First-principles data

Compound	Space group	Case	Method	Remark	Result
α-GaN	-	defect pair of Ca replacing Ga and Be in an interstitial position, in its lowest form at each charge	DD-r2SCAN	not checked against measurements	lowest principal value of the elastic dipole (positive if it expands the crystal) (charge +1, Fermi level at the valence band top) 19.5 eV; middle principal value of the elastic dipole (positive if it expands the crystal) (charge +1, Fermi level at the valence band top) 19.7 eV; highest principal value of the elastic dipole (positive if it expands the crystal) (charge +1, Fermi level at the valence band top) 25.8 eV
alpha-Al2O3	-	Ta in an interstitial position, in the lowest form on its migration path	GGA-PBEsol	a rival form or path lies close; the supercell may bias an open shell's anisotropy; not checked against measurements	lowest principal value of the elastic dipole (positive if it expands the crystal) (charge +2, Fermi level at the valence band top) 27.8 eV; middle principal value of the elastic dipole (positive if it expands the crystal) (charge +2, Fermi level at the valence band top) 31.0 eV; highest principal value of the elastic dipole (positive if it expands the crystal) (charge +2, Fermi level at the valence band top) 46.2 eV
m-HfO2	-	defect pair of Ba replacing Hf and Cu in an interstitial position, in its lowest form at each charge	HSE	the supercell may bias an open shell's anisotropy; not checked against measurements	lowest principal value of the elastic dipole (positive if it expands the crystal) (charge 0) 27.2 eV; middle principal value of the elastic dipole (positive if it expands the crystal) (charge 0) 30.2 eV; highest principal value of the elastic dipole (positive if it expands the crystal) (charge 0) 45.5 eV
baddeleyite (O2Zr)	-	defect pair of Ca replacing Zr and Ge replacing Zr, in its lowest form at each charge	r²SCAN	not checked against measurements	lowest principal value of the elastic dipole (positive if it expands the crystal) (charge -2, Fermi level at the valence band top) -5.8 eV; middle principal value of the elastic dipole (positive if it expands the crystal) (charge -2, Fermi level at the valence band top) 4.7 eV; highest principal value of the elastic dipole (positive if it expands the crystal) (charge -2, Fermi level at the valence band top) 14.9 eV
2H-AlN	-	defect pair of Ca replacing Al and Ca replacing Al, in its lowest form at each charge	r²SCAN	the spin is unsure; not checked against measurements	lowest principal value of the elastic dipole (positive if it expands the crystal) (charge +1, Fermi level at the valence band top) 28.8 eV; middle principal value of the elastic dipole (positive if it expands the crystal) (charge +1, Fermi level at the valence band top) 32.1 eV; highest principal value of the elastic dipole (positive if it expands the crystal) (charge +1, Fermi level at the valence band top) 34.0 eV
zinc-blende InP	F-43m, no. 216	defect pair of N replacing P and a P vacancy defect, in its lowest form at each charge	DD-r2SCAN	-	lowest principal value of the elastic dipole (positive if it expands the crystal) (charge +3, Fermi level at the valence band top) -0.6 eV; middle principal value of the elastic dipole (positive if it expands the crystal) (charge +3, Fermi level at the valence band top) 0.1 eV; highest principal value of the elastic dipole (positive if it expands the crystal) (charge +3, Fermi level at the valence band top) 4.1 eV
cubic Sc2O3	Ia-3	Al on Sc's site next to Zr on Sc's site, in its lowest form at each charge	DD-r2SCAN	the supercell may bias an open shell's anisotropy; not checked against measurements	lowest principal value of the elastic dipole (positive if it expands the crystal) (charge 0) -7.4 eV; middle principal value of the elastic dipole (positive if it expands the crystal) (charge 0) -6.5 eV; highest principal value of the elastic dipole (positive if it expands the crystal) (charge 0) -5.4 eV
4H-CSi	-	defect pair of S replacing C and N in an interstitial position, in its lowest form at each charge	DD-r2SCAN	not checked against measurements	lowest principal value of the elastic dipole (positive if it expands the crystal) (charge -1, Fermi level at the valence band top) 26.3 eV; middle principal value of the elastic dipole (positive if it expands the crystal) (charge -1, Fermi level at the valence band top) 28.2 eV; highest principal value of the elastic dipole (positive if it expands the crystal) (charge -1, Fermi level at the valence band top) 37.4 eV
zinc-blende SZn	-	defect pair of Cd replacing Zn and a Zn vacancy defect, in the lowest form on its migration path	r²SCAN	a rival form or path lies close; not checked against measurements	lowest principal value of the elastic dipole (positive if it expands the crystal) (charge -2, Fermi level at the valence band top) -0.4 eV; middle principal value of the elastic dipole (positive if it expands the crystal) (charge -2, Fermi level at the valence band top) 0.4 eV; highest principal value of the elastic dipole (positive if it expands the crystal) (charge -2, Fermi level at the valence band top) 0.9 eV
diamond cubic Si	-	defect pair of substitutional Se and F in an interstitial position, in its lowest form at each charge	DD-r2SCAN	-	lowest principal value of the elastic dipole (positive if it expands the crystal) (charge 0) 2.9 eV; middle principal value of the elastic dipole (positive if it expands the crystal) (charge 0) 5.2 eV; highest principal value of the elastic dipole (positive if it expands the crystal) (charge 0) 19.5 eV
ordered Hf0.5Zr0.5O2	Pc, no. 7	defect pair of La replacing Hf and La replacing Zr, an ordered alloy, in its lowest form at each charge	HSE	the pair may not be bound; not checked against measurements	lowest principal value of the elastic dipole (positive if it expands the crystal) (charge -2, Fermi level at the valence band top) 30.9 eV; middle principal value of the elastic dipole (positive if it expands the crystal) (charge -2, Fermi level at the valence band top) 37.2 eV; highest principal value of the elastic dipole (positive if it expands the crystal) (charge -2, Fermi level at the valence band top) 51.4 eV
zinc-blende AsGa	F-43m, no. 216	defect pair of C replacing As and S replacing As, in its lowest form at each charge	HSE	-	lowest principal value of the elastic dipole (positive if it expands the crystal) (charge 0) -14.5 eV; middle principal value of the elastic dipole (positive if it expands the crystal) (charge 0) -14.4 eV; highest principal value of the elastic dipole (positive if it expands the crystal) (charge 0) -12.3 eV
cubic Y2O3	Ia-3	Ge on Y's site next to Hf on Y's site, in its lowest form at each charge	DD-r2SCAN	not checked against measurements	lowest principal value of the elastic dipole (positive if it expands the crystal) (charge -2, Fermi level at the valence band top) -3.3 eV; middle principal value of the elastic dipole (positive if it expands the crystal) (charge -2, Fermi level at the valence band top) 7.1 eV; highest principal value of the elastic dipole (positive if it expands the crystal) (charge -2, Fermi level at the valence band top) 8.2 eV
tetragonal rutile O2Sn	-	defect pair of N replacing O and Nb replacing Sn, in its lowest form at each charge	HSE	not checked against measurements	lowest principal value of the elastic dipole (positive if it expands the crystal) (charge 0) -1.8 eV; middle principal value of the elastic dipole (positive if it expands the crystal) (charge 0) -0.8 eV; highest principal value of the elastic dipole (positive if it expands the crystal) (charge 0) 2.0 eV
zinc-blende GaP	F-43m	As on P's site next to a vacancy of P, in the lowest form on its migration path	HSE	a rival form or path lies close; not checked against measurements	lowest principal value of the elastic dipole (positive if it expands the crystal) (charge -1, Fermi level at the valence band top) -14.4 eV; middle principal value of the elastic dipole (positive if it expands the crystal) (charge -1, Fermi level at the valence band top) -14.2 eV; highest principal value of the elastic dipole (positive if it expands the crystal) (charge -1, Fermi level at the valence band top) 1.7 eV
bixbyite In2O3	-	defect pair of Mg replacing In and Sn replacing In, in its lowest form at each charge	DD-r2SCAN	the supercell may bias an open shell's anisotropy; not checked against measurements	lowest principal value of the elastic dipole (positive if it expands the crystal) (charge +1, Fermi level at the valence band top) -9.0 eV; middle principal value of the elastic dipole (positive if it expands the crystal) (charge +1, Fermi level at the valence band top) -6.1 eV; highest principal value of the elastic dipole (positive if it expands the crystal) (charge +1, Fermi level at the valence band top) -3.7 eV
hexagonal La2O3	P-3m1, no. 164	Pd in an interstitial position, in the lowest form on its migration path	GGA-PBEsol	a rival form or path lies close; not checked against measurements	lowest principal value of the elastic dipole (positive if it expands the crystal) (charge 0) 12.4 eV; middle principal value of the elastic dipole (positive if it expands the crystal) (charge 0) 13.5 eV; highest principal value of the elastic dipole (positive if it expands the crystal) (charge 0) 25.7 eV
diamond-cubic Ge	-	defect pair of substitutional Ga and substitutional N, in its lowest form at each charge	DD-r2SCAN	-	lowest principal value of the elastic dipole (positive if it expands the crystal) (charge -2, Fermi level at the valence band top) -14.4 eV; middle principal value of the elastic dipole (positive if it expands the crystal) (charge -2, Fermi level at the valence band top) -14.2 eV; highest principal value of the elastic dipole (positive if it expands the crystal) (charge -2, Fermi level at the valence band top) 5.1 eV
argutite (GeO2)	-	defect pair of Al replacing Ge and Al replacing Ge, in its lowest form at each charge	HSE	the supercell may bias an open shell's anisotropy; not checked against measurements	lowest principal value of the elastic dipole (positive if it expands the crystal) (charge -1, Fermi level at the valence band top) -3.9 eV; middle principal value of the elastic dipole (positive if it expands the crystal) (charge -1, Fermi level at the valence band top) -0.4 eV; highest principal value of the elastic dipole (positive if it expands the crystal) (charge -1, Fermi level at the valence band top) 3.9 eV
MgO	Fm-3m	Ti on Mg's site next to interstitial H, in its lowest form at each charge	DD-r2SCAN	not checked against measurements	lowest principal value of the elastic dipole (positive if it expands the crystal) (charge +1, Fermi level at the valence band top) 2.7 eV; middle principal value of the elastic dipole (positive if it expands the crystal) (charge +1, Fermi level at the valence band top) 7.8 eV; highest principal value of the elastic dipole (positive if it expands the crystal) (charge +1, Fermi level at the valence band top) 7.8 eV
beta-Ga2O3	-	defect pair of N replacing O and Zn replacing Ga, in its lowest form at each charge	HSE	the pair may not be bound; the supercell may bias an open shell's anisotropy; not checked against measurements	lowest principal value of the elastic dipole (positive if it expands the crystal) (charge -1, Fermi level at the valence band top) 4.5 eV; middle principal value of the elastic dipole (positive if it expands the crystal) (charge -1, Fermi level at the valence band top) 6.9 eV; highest principal value of the elastic dipole (positive if it expands the crystal) (charge -1, Fermi level at the valence band top) 9.1 eV
zincite (OZn)	-	defect pair of Ag replacing Zn and an O vacancy defect, in its lowest form at each charge	HSE	not checked against measurements	lowest principal value of the elastic dipole (positive if it expands the crystal) (charge +2, Fermi level at the valence band top) 11.1 eV; middle principal value of the elastic dipole (positive if it expands the crystal) (charge +2, Fermi level at the valence band top) 16.2 eV; highest principal value of the elastic dipole (positive if it expands the crystal) (charge +2, Fermi level at the valence band top) 21.3 eV